dried a-SiO₂ slab with a free OH coverage of 1.4 nm⁻² and strained Si exposed at the surface, C atom (bonded to H, C and N; one of 2 alike) of intact adsorbed 1,3-dimethylimidazol-2-ylidene, θ = 0.69 nm⁻² by r²SCAN ΔSCF on r²SCAN+rVV10 geometries (remark: not checked against measurements; one small patch, and a learned potential made the glass; the surface is metastable, as it has a lower form) => core-level C 1s binding-energy shift (relative to C bonded to H, C and N in gaseous IMe) 1.47 eV, initial-state part of the C 1s shift (relative to C bonded to H, C and N in gaseous IMe) 2.11 eV, final-state (screening) part of the C 1s shift (relative to C bonded to H, C and N in gaseous IMe) -0.64 eV